Within PBEsol, Al4Ti (I4/m, tetragonal) is found to have a volume per atom of 16 Å^3/atom.

InSc3N4 (I4/mmm, tetragonal) (1.5 GPa) was studied in PBEsol, where its volume per atom equals 11 Å^3/atom.

Within PBEsol, CdZn2Ir3Sr6 (Cm, monoclinic) is found to have a volume per atom of 33 Å^3/atom.

Within HSE06, Zn7Se2Te5 (R3m, rhombohedral) is found to have a volume per atom of 27 Å^3/atom.

Within optB86b-vdW, CrVB2 (Amm2, orthorhombic) (2.5 GPa) is found to have a volume per atom of 9 Å^3/atom.

Within GFN1-xTB (tight binding), Ga2InBAs4 (R3m, rhombohedral) (under biaxial strain of -0.8% in the (0001) plane) is found to have a volume per atom of 21 Å^3/atom.

Ga3InTe3S (P3m1, trigonal) (under biaxial strain of -1% in the (0001) plane) was studied in r²SCAN+D3(BJ), where its volume per atom equals 29 Å^3/atom.

Within PBEsol, AgMg2GaSe4 (I-42m) is found to have a volume per atom of 25 Å^3/atom.